Simulation summary

r2SCAN+U gives Sr2NiNbO6 in C2/m a mean Bader charge (Sr) of 1.64 e, a mean Bader charge (Ni) of 1.48 e, a mean Bader charge (Nb) of 2.78 e and a mean Bader charge (O) of -1.26 e. r2SCAN gives Y5PtS4 in I4/mmm a mean Bader charge (Y) of 1.77 e, a mean Bader charge (Pt) of -2.18 e and a mean Bader charge (S) of -1.67 e. r2SCAN predicts that Sr2Cu2Zn15 in R-3m has a mean Bader charge (Sr) of 1.31 e, a mean Bader charge (Cu) of -0.19 e and a mean Bader charge (Zn) of -0.15 e. r2SCAN predicts that CoPd2Sn6 in P21/c has a mean Bader charge (Co) of -0.39 e, a mean Bader charge (Pd) of -0.69 e and a mean Bader charge (Sn) of 0.30 e.